Within r2SCAN+rVV10, AlGeO3 in #162 is found to have a volume of 11.6 Å³ per atom.